Relaxed structures from a DFT study of Cr on Ga's site at the Ga core of the perfect 60° dislocation in GaAs (F-43m)

They can include metastable forms and reference structures, such as a clean host or a free molecule. Learned potentials proposed many of the starting structures, and made any amorphous part.

The defect in the dipole's cell (As288CrGa287, charge -1, net moment 4 μB), relaxed in r2SCAN:
576
Lattice="18.9511 -19.7375 -0.8986 22.6495 19.7375 0.508 0 0 16.0337" pbc="T T T"
As 24.802 -0.431 -0.25
As 23.009 -3.699 0.015
Ga 18.332 -2.882 0.001
As 16.096 -3.756 0.089
Ga 25.322 -2.871 0.071
As 20.645 -16.858 0.211
Ga 23.026 -16.019 0.209
As 23.194 -13.551 0.24
As 25.617 -10.256 0.24
Ga 20.929 -9.449 0.228
As 20.877 -6.989 0.17
As 27.976 -6.872 0.237
Ga 16.267 -6.196 0.227
Ga 23.184 -6.16 0.154
As 30.407 -3.347 0.244
Ga 16.118 -16.04 0.269
As 16.275 -13.585 0.328
Ga 18.578 -12.741 0.268
Ga 25.559 -12.749 0.258
As 18.624 -10.285 0.27
Ga 27.962 -9.397 0.287
Ga 30.324 -5.904 0.303
Ga 14.068 -9.485 0.388
As 14.011 -7.062 0.392
Ga 11.645 -3.019 0.419
As 11.138 -0.644 0.39
As 11.784 -10.296 0.512
Ga 32.889 -2.757 0.462
Ga 9.476 -6.371 0.623
As 7.163 -7.052 0.726
As 9.471 -3.989 0.747
As 40.426 -0.436 0.664
As 33.506 -0.329 0.728
Ga 35.903 0.438 0.691
As 36.457 2.862 0.836
Ga 5.172 -2.856 0.877
Ga 1.196 0.443 1.049
Ga 32.131 3.954 1.005
Ga 34.44 7.035 0.961
As 5.711 -0.438 1.075
Ga 8.137 0.333 1.071
As 8.822 2.747 1.142
As 29.898 3.092 1.133
As 32.128 6.346 1.058
Ga 27.561 7.073 1.237
Ga 29.815 10.277 1.164
Ga 11.358 3.458 1.269
As 11.316 6.009 1.256
As 25.31 6.191 1.347
Ga 13.654 6.929 1.331
As 13.662 9.448 1.283
As 27.523 9.494 1.256
Ga 22.975 10.281 1.349
Ga 25.334 13.589 1.34
Ga 25.437 3.746 1.401
As 18.406 6.151 1.408
Ga 20.711 6.982 1.401
As 20.671 9.443 1.376
Ga 16.006 10.275 1.352
As 23.031 12.738 1.38
As 16.071 12.76 1.358
Ga 18.429 13.558 1.397
As 25.507 16.041 1.42
As 14.443 -0.544 1.548
As 16.251 2.834 1.464
As 23.203 2.861 1.496
Ga 18.554 3.685 1.49
As 18.63 16.021 1.458
Ga 20.999 16.862 1.466
As 28.188 -0.363 1.637
As 21.356 -0.44 1.747
Ga 16.673 0.385 1.669
Ga 23.615 0.42 1.718
As 19.51 -3.717 2.029
Ga 21.786 -2.884 1.99
Ga 30.215 0.838 2.004
As 26.596 -3.581 2.113
Ga 14.931 -2.93 2.076
Ga 19.533 -16.022 2.223
Ga 22.04 -12.728 2.244
As 22.097 -10.263 2.234
Ga 24.427 -9.435 2.232
As 17.419 -7.017 2.232
As 24.4 -6.961 2.172
Ga 19.697 -6.172 2.165
Ga 26.719 -6.058 2.209
Cr 28.988 -2.689 2.218
As 17.197 -16.886 2.259
As 19.71 -13.564 2.265
Ga 15.174 -12.739 2.346
As 29.124 -10.305 2.302
Ga 17.481 -9.463 2.279
As 31.486 -6.882 2.324
As 15.196 -10.302 2.377
Ga 12.871 -6.268 2.414
As 12.748 -3.854 2.402
Ga 10.638 -9.527 2.539
Ga 33.86 -6.115 2.458
As 34.022 -3.634 2.501
As 10.614 -7.127 2.599
Ga 36.446 -2.87 2.567
As 36.965 -0.436 2.685
Ga 39.344 0.417 2.677
Ga 6.076 -6.209 2.754
Ga 8.462 -3.095 2.794
Ga 32.524 0.69 2.769
As 6.16 -3.777 2.856
Ga 35.444 3.77 2.86
As 35.532 6.196 2.943
As 2.271 -0.413 3.047
As 33.153 3.052 2.976
As 9.049 -0.728 3.098
Ga 4.649 0.439 3.077
As 5.205 2.867 3.109
Ga 7.653 3.627 3.14
Ga 30.992 7.106 3.085
As 30.964 9.509 3.144
Ga 28.757 3.886 3.156
As 7.762 6.12 3.166
As 28.715 6.298 3.22
Ga 10.141 6.904 3.239
As 12.666 2.707 3.311
As 24.113 9.456 3.346
Ga 12.495 10.333 3.264
Ga 26.395 10.305 3.277
As 26.428 12.741 3.327
Ga 13.143 0.236 3.43
As 26.589 2.903 3.403
Ga 14.988 3.637 3.425
As 14.879 6.123 3.358
As 21.881 6.16 3.41
Ga 17.207 6.967 3.399
Ga 24.16 7.007 3.357
As 17.182 9.443 3.365
Ga 19.51 10.264 3.381
As 19.576 12.729 3.399
Ga 21.904 13.565 3.394
Ga 24.435 16.89 3.44
As 19.763 2.857 3.52
Ga 22.037 3.703 3.487
As 22.102 16.023 3.46
Ga 27.035 0.472 3.645
As 17.895 -0.446 3.722
Ga 20.156 0.409 3.712
As 24.805 -0.438 3.768
As 22.97 -3.71 4.043
Ga 18.332 -2.881 4.012
Ga 25.27 -2.889 4.022
As 16.096 -3.755 4.099
As 20.644 -16.859 4.219
Ga 23.024 -16.022 4.217
As 23.191 -13.555 4.247
As 25.612 -10.267 4.245
Ga 20.925 -9.453 4.235
As 20.87 -6.995 4.178
As 27.974 -6.906 4.224
Ga 16.267 -6.196 4.236
Ga 23.177 -6.169 4.156
As 30.415 -3.522 4.209
Ga 16.113 -16.043 4.275
As 16.272 -13.588 4.336
Ga 25.555 -12.757 4.264
Ga 18.576 -12.744 4.276
As 18.621 -10.289 4.278
Ga 27.958 -9.419 4.286
Ga 30.342 -6.017 4.334
Ga 14.068 -9.485 4.396
As 14.011 -7.062 4.401
Ga 11.645 -3.02 4.427
As 11.138 -0.645 4.399
As 11.784 -10.295 4.52
Ga 32.863 -2.801 4.526
Ga 9.475 -6.372 4.631
As 7.163 -7.053 4.733
As 33.479 -0.351 4.734
As 40.425 -0.437 4.671
Ga 35.886 0.428 4.697
As 9.471 -3.989 4.755
As 36.451 2.854 4.844
Ga 5.172 -2.856 4.885
Ga 32.132 3.956 5.009
Ga 34.441 7.035 4.968
As 5.71 -0.438 5.083
Ga 8.136 0.333 5.079
Ga 1.195 0.442 5.057
As 8.822 2.747 5.15
As 29.895 3.103 5.148
As 32.129 6.347 5.065
Ga 27.562 7.068 5.241
Ga 29.814 10.276 5.171
Ga 11.357 3.457 5.277
As 11.315 6.008 5.263
Ga 13.653 6.927 5.339
As 13.66 9.444 5.291
As 27.523 9.49 5.262
Ga 25.334 13.589 5.348
Ga 25.445 3.733 5.404
As 18.405 6.151 5.417
As 25.313 6.181 5.353
Ga 20.711 6.982 5.41
As 20.671 9.443 5.384
Ga 16.004 10.272 5.361
Ga 22.974 10.281 5.358
As 23.031 12.738 5.388
As 16.071 12.758 5.366
Ga 18.428 13.557 5.407
As 25.506 16.041 5.428
As 16.25 2.834 5.473
As 23.206 2.861 5.506
Ga 18.554 3.685 5.499
As 18.627 16.021 5.465
Ga 20.997 16.862 5.473
As 14.443 -0.544 5.558
As 28.276 -0.394 5.717
Ga 16.673 0.385 5.679
Ga 23.619 0.42 5.728
As 21.359 -0.439 5.759
As 19.503 -3.717 6.047
Ga 21.775 -2.881 6.013
Ga 30.255 0.883 6.047
As 26.606 -3.658 6.066
Ga 14.931 -2.93 6.086
Ga 28.984 -2.817 6.09
Ga 19.532 -16.023 6.231
As 22.094 -10.267 6.242
Ga 24.425 -9.447 6.238
As 17.419 -7.016 6.241
As 24.392 -6.974 6.176
Ga 19.698 -6.172 6.174
Ga 26.725 -6.132 6.2
As 17.196 -16.886 6.266
As 19.708 -13.565 6.273
Ga 22.039 -12.732 6.252
As 29.121 -10.315 6.31
Ga 17.482 -9.462 6.288
Ga 15.177 -12.735 6.354
As 15.198 -10.3 6.385
As 31.501 -6.925 6.354
Ga 12.871 -6.267 6.423
As 12.749 -3.854 6.411
Ga 10.639 -9.526 6.547
Ga 33.87 -6.134 6.476
As 34.044 -3.651 6.526
As 10.614 -7.127 6.608
Ga 36.462 -2.872 6.583
As 36.963 -0.436 6.69
Ga 39.344 0.417 6.683
Ga 6.076 -6.209 6.762
Ga 8.462 -3.096 6.801
Ga 32.557 0.713 6.779
As 6.16 -3.777 6.863
Ga 35.454 3.779 6.867
As 33.164 3.071 6.983
As 35.536 6.204 6.95
As 9.047 -0.728 7.106
As 2.27 -0.414 7.055
Ga 4.648 0.438 7.086
As 5.203 2.866 7.117
Ga 7.652 3.624 7.149
Ga 30.994 7.108 7.093
Ga 28.758 3.898 7.168
As 7.76 6.116 7.174
As 28.715 6.306 7.23
Ga 10.139 6.897 7.247
As 30.965 9.511 7.152
As 12.665 2.707 7.32
Ga 12.5 10.301 7.29
Ga 26.395 10.303 7.283
As 26.428 12.739 7.334
Ga 13.143 0.236 7.438
As 26.598 2.899 7.411
Ga 14.987 3.637 7.434
As 14.878 6.122 7.368
As 21.882 6.159 7.417
Ga 17.206 6.965 7.408
Ga 24.162 7.002 7.362
As 17.182 9.442 7.373
As 24.114 9.453 7.352
Ga 19.51 10.263 7.389
As 19.577 12.728 7.408
Ga 21.904 13.565 7.402
Ga 24.435 16.89 7.448
As 19.763 2.858 7.528
Ga 22.039 3.702 7.496
As 22.102 16.023 7.467
As 17.896 -0.445 7.732
Ga 20.158 0.411 7.721
Ga 27.056 0.474 7.681
As 24.827 -0.439 7.774
As 23.021 -3.706 8.036
Ga 18.329 -2.88 8.027
Ga 25.336 -2.877 8.032
As 16.094 -3.755 8.111
As 20.643 -16.859 8.227
Ga 23.024 -16.023 8.226
Ga 20.929 -9.451 8.244
As 20.877 -6.99 8.186
As 27.964 -6.918 8.235
Ga 16.268 -6.195 8.245
Ga 23.186 -6.169 8.164
As 30.348 -3.444 8.212
Ga 16.118 -16.04 8.284
As 16.275 -13.584 8.344
As 23.19 -13.556 8.256
Ga 25.555 -12.76 8.273
Ga 18.578 -12.741 8.285
As 18.624 -10.285 8.287
As 25.61 -10.27 8.254
Ga 27.959 -9.433 8.296
Ga 30.313 -5.997 8.305
Ga 14.069 -9.483 8.405
As 14.012 -7.061 8.41
Ga 11.644 -3.02 8.435
As 11.136 -0.645 8.405
As 11.785 -10.293 8.529
Ga 32.882 -2.755 8.511
Ga 9.475 -6.372 8.639
As 7.163 -7.052 8.742
As 40.424 -0.436 8.679
As 33.496 -0.326 8.746
Ga 35.905 0.437 8.707
As 9.47 -3.989 8.763
Ga 5.173 -2.856 8.893
As 36.457 2.863 8.852
Ga 32.136 3.963 9.019
Ga 34.443 7.038 8.976
As 5.709 -0.439 9.092
Ga 8.134 0.333 9.088
Ga 1.195 0.442 9.065
As 32.13 6.353 9.074
As 8.821 2.746 9.159
As 29.898 3.112 9.158
Ga 29.815 10.277 9.179
Ga 11.356 3.455 9.286
As 11.315 6.005 9.273
Ga 27.561 7.072 9.252
As 13.666 9.431 9.311
As 27.523 9.493 9.271
Ga 25.448 3.731 9.411
As 18.405 6.151 9.425
As 25.314 6.181 9.36
Ga 13.655 6.917 9.354
Ga 20.711 6.981 9.417
As 20.672 9.442 9.392
Ga 16.009 10.265 9.373
Ga 22.975 10.281 9.363
As 23.032 12.738 9.395
As 16.077 12.75 9.383
Ga 18.433 13.553 9.418
Ga 25.335 13.588 9.355
As 25.508 16.04 9.435
As 16.249 2.835 9.481
As 23.21 2.856 9.512
Ga 18.552 3.685 9.507
As 18.636 16.018 9.478
Ga 21.004 16.862 9.484
As 14.441 -0.543 9.565
Ga 16.67 0.387 9.686
Ga 23.629 0.414 9.739
As 21.367 -0.441 9.764
As 28.274 -0.367 9.759
As 19.525 -3.715 10.048
Ga 21.805 -2.882 10.012
As 26.612 -3.653 10.095
Ga 14.927 -2.929 10.095
Ga 28.964 -2.777 10.143
Ga 30.264 0.898 10.066
Ga 19.535 -16.022 10.24
Ga 24.428 -9.446 10.248
As 17.423 -7.013 10.249
As 24.395 -6.971 10.188
Ga 19.703 -6.169 10.183
Ga 26.727 -6.132 10.217
As 17.198 -16.885 10.276
As 19.71 -13.563 10.282
Ga 22.04 -12.73 10.261
As 22.096 -10.265 10.251
As 29.121 -10.312 10.322
Ga 17.485 -9.46 10.296
As 31.483 -6.887 10.344
Ga 15.18 -12.732 10.363
As 15.2 -10.297 10.394
Ga 12.871 -6.267 10.432
As 12.746 -3.854 10.42
Ga 33.862 -6.125 10.477
As 34.025 -3.641 10.524
Ga 10.639 -9.524 10.556
As 10.614 -7.125 10.616
Ga 36.459 -2.867 10.585
As 36.967 -0.434 10.701
Ga 39.349 0.418 10.694
Ga 6.076 -6.209 10.771
Ga 8.461 -3.095 10.81
Ga 32.564 0.722 10.795
As 6.16 -3.777 10.873
Ga 35.459 3.784 10.877
As 33.168 3.08 10.993
As 35.539 6.207 10.959
As 9.047 -0.727 11.115
As 2.272 -0.413 11.063
Ga 4.649 0.439 11.094
As 5.204 2.866 11.126
Ga 30.995 7.112 11.102
Ga 7.653 3.625 11.158
Ga 28.757 3.904 11.18
As 7.76 6.117 11.184
As 28.716 6.312 11.239
As 30.965 9.514 11.161
As 12.665 2.708 11.329
Ga 10.14 6.897 11.258
Ga 12.493 10.321 11.288
Ga 26.395 10.305 11.292
As 26.428 12.741 11.343
Ga 13.144 0.237 11.447
As 26.594 2.911 11.424
Ga 14.988 3.635 11.445
As 14.88 6.12 11.381
As 21.881 6.158 11.423
Ga 17.209 6.963 11.418
Ga 24.159 7.009 11.365
As 17.186 9.438 11.384
As 24.113 9.457 11.358
Ga 19.513 10.261 11.398
As 19.582 12.725 11.417
Ga 21.908 13.563 11.41
As 19.762 2.856 11.533
Ga 22.037 3.7 11.5
As 22.111 16.021 11.474
Ga 24.441 16.89 11.455
As 17.894 -0.447 11.735
Ga 20.155 0.409 11.724
Ga 27.051 0.492 11.718
As 24.826 -0.434 11.791
Ga 18.335 -2.881 12.027
As 16.098 -3.754 12.114
As 23.028 -3.702 12.05
Ga 25.344 -2.868 12.07
As 20.645 -16.858 12.236
Ga 23.025 -16.021 12.234
As 20.88 -6.988 12.195
Ga 23.19 -6.165 12.179
As 30.344 -3.428 12.227
Ga 16.12 -16.039 12.294
As 23.191 -13.554 12.265
Ga 25.556 -12.756 12.283
Ga 18.58 -12.74 12.294
As 18.626 -10.284 12.296
As 25.611 -10.266 12.265
Ga 20.931 -9.448 12.254
Ga 27.959 -9.425 12.308
As 27.964 -6.908 12.252
Ga 16.269 -6.195 12.253
Ga 30.311 -5.982 12.318
As 16.276 -13.583 12.353
Ga 14.07 -9.482 12.413
As 14.013 -7.06 12.418
Ga 11.643 -3.019 12.444
As 11.137 -0.644 12.413
As 11.786 -10.291 12.537
Ga 32.884 -2.749 12.522
Ga 9.476 -6.371 12.648
As 40.429 -0.436 12.688
Ga 35.907 0.439 12.719
As 7.163 -7.052 12.751
As 9.47 -3.989 12.772
As 33.496 -0.321 12.758
Ga 5.173 -2.856 12.903
As 36.459 2.864 12.861
Ga 32.137 3.967 13.029
Ga 34.444 7.04 12.986
As 5.709 -0.438 13.101
Ga 8.135 0.333 13.097
Ga 1.198 0.443 13.073
As 32.131 6.357 13.083
As 8.822 2.747 13.168
As 29.9 3.116 13.166
Ga 29.815 10.278 13.189
Ga 11.357 3.458 13.296
As 11.315 6.01 13.284
Ga 27.56 7.075 13.261
As 13.659 9.451 13.315
As 27.523 9.496 13.28
Ga 25.432 3.755 13.412
As 18.407 6.149 13.434
As 25.308 6.197 13.365
Ga 13.652 6.93 13.36
Ga 20.713 6.98 13.425
As 20.673 9.442 13.401
Ga 16.007 10.271 13.378
Ga 22.976 10.28 13.373
As 23.033 12.737 13.405
As 16.074 12.756 13.384
Ga 18.433 13.555 13.422
Ga 25.336 13.589 13.365
As 25.508 16.041 13.446
As 16.251 2.833 13.49
As 23.203 2.86 13.518
Ga 18.555 3.684 13.515
As 18.643 16.018 13.476
Ga 21.009 16.862 13.486
As 14.443 -0.544 13.573
Ga 16.674 0.384 13.694
Ga 23.61 0.417 13.748
As 21.353 -0.441 13.767
As 28.263 -0.354 13.779
Ga 21.793 -2.881 14.018
As 19.516 -3.716 14.053
As 26.628 -3.631 14.131
Ga 14.93 -2.93 14.1
Ga 30.254 0.904 14.086
Ga 19.535 -16.021 14.249
As 24.401 -6.963 14.2
Ga 19.701 -6.17 14.191
Ga 26.732 -6.109 14.238
Ga 29.003 -2.757 14.201
As 17.199 -16.884 14.285
As 19.711 -13.562 14.29
Ga 22.042 -12.727 14.27
As 22.098 -10.262 14.26
As 29.121 -10.299 14.335
Ga 17.484 -9.46 14.305
Ga 24.43 -9.438 14.26
As 17.422 -7.014 14.257
Ga 15.179 -12.733 14.372
As 15.2 -10.298 14.402
As 31.481 -6.864 14.362
Ga 12.871 -6.266 14.44
As 12.748 -3.853 14.427
Ga 33.866 -6.117 14.481
As 34.059 -3.639 14.516
Ga 10.64 -9.524 14.565
As 10.615 -7.125 14.625
Ga 36.474 -2.868 14.583
As 36.973 -0.433 14.71
Ga 39.35 0.419 14.701
Ga 6.076 -6.208 14.78
Ga 8.462 -3.095 14.819
Ga 32.559 0.721 14.808
As 6.16 -3.776 14.882
Ga 35.458 3.782 14.886
As 33.168 3.078 15
As 35.538 6.206 14.968
As 9.05 -0.727 15.123
As 2.271 -0.413 15.072
Ga 4.649 0.439 15.104
As 5.205 2.868 15.135
Ga 30.995 7.112 15.112
Ga 7.654 3.628 15.167
Ga 28.759 3.906 15.189
As 7.762 6.122 15.193
As 28.716 6.314 15.248
As 30.966 9.514 15.171
As 12.667 2.708 15.337
Ga 10.141 6.907 15.268
Ga 12.491 10.341 15.298
Ga 26.395 10.305 15.302
As 26.578 2.951 15.417
As 14.88 6.123 15.385
As 21.881 6.159 15.434
Ga 17.208 6.966 15.425
Ga 24.159 7.007 15.38
As 17.184 9.442 15.39
As 24.114 9.457 15.37
Ga 19.512 10.263 15.405
As 19.578 12.728 15.425
As 26.428 12.741 15.353
Ga 21.905 13.565 15.419
Ga 13.144 0.236 15.455
As 19.763 2.856 15.544
Ga 14.988 3.637 15.451
Ga 22.037 3.703 15.51
As 22.103 16.023 15.485
Ga 24.436 16.89 15.465
As 17.894 -0.447 15.746
Ga 20.156 0.408 15.735
Ga 27.003 0.549 15.701
